First-principles data

formula & symmetry & system & functional & remark & result \\
\hline
MnIr2 intermetallic & I4/mmm & - & r2SCAN & - & largest atomic moment 3.40 μB; magnetisation 0.00 T; size of the spin polarisation at Fermi level 0.00 %; lead of parallel spins over the best other order -207 meV per magnetic atom \\
Ti3Co4Cu intermetallic & P4/mmm & - & r2SCAN & - & density 7.22 g/cm³; energy above competing phases 33 meV/atom; cohesive energy 4.88 eV/atom; states at Fermi level 0.43 per eV per atom \\
MnCo6Al5 intermetallic & P-3m1 & - & r2SCAN & the magnetic order is undecided & largest atomic moment 3.22 μB; magnetisation 0.00 T; size of the spin polarisation at Fermi level 0.00 %; lead of parallel spins over the best other order -3 meV per magnetic atom \\
Rh3Ge7 & Im-3m & (110) surface & r2SCAN & - & surface energy 1.0 J/m2 \\
Ti3ON & C2/m & - & r2SCAN & - & shear modulus 96 GPa; Young's modulus 249 GPa \\
NiPdGe2 & P21/m & - & r2SCAN & - & shear modulus 56 GPa; Young's modulus 149 GPa \\
Zr48CrSi15 (zirconium chromium silicide) & P1 & - & LDA & - & bulk modulus 127 GPa \\
V2Os3Al & P4/mmm & - & r2SCAN & - & bulk modulus 293 GPa \\